Computed values

PBEsol on HSE06 geometries gives the point defect N_O in MgO (Fm-3m) (charge +2, spin 1/2, about C2v symmetry, nucleus: Mg with 6 O at 2.04 to 2.29 Å, 3.06 Å from the atom with the most spin, mean of 2 alike) (remark: this charge is never the stable one) a quadrupole coupling eQVzz/h of ²⁵Mg of 5.67 MHz and a net spin on the atom (in its Voronoi cell) of 0.007 electrons.
DFT-HSE06 predicts that the point defect Mg_Sn in rutile SnO2 (charge +1, spin 3/2, about Cs symmetry, nucleus: Mg with 6 O at 1.96 to 2.22 Å, part of the defect, 2.18 Å from the atom with the most spin) (remark: a lower, rearranged state exists; the ground state is unsure) has a quadrupole coupling eQVzz/h of ²⁵Mg of 8.15 MHz, a field-gradient asymmetry η of 0.15, a net spin on the atom (in its Voronoi cell) of -0.011 electrons, a net s spin on the atom (in its PAW sphere) of -0.002 electrons, a net p spin on the atom (in its PAW sphere) of -0.003 electrons and a net d spin on the atom (in its PAW sphere) of -0.001 electrons.
r2SCAN on HSE06 geometries predicts that As on Si's site next to Mg on Si's site in α-quartz SiO2 (P3221) (charge 0, spin 1/2, about C1 symmetry, nucleus: Mg with 4 O at 1.81 to 1.92 Å, part of the defect, 1.9 Å from the atom with the most spin) (remark: HSE06, which gave the structure, may spread the hole too far) has a quadrupole coupling eQVzz/h of ²⁵Mg of -17.9 MHz and a net spin on the atom (in its Voronoi cell) of -0.007 electrons.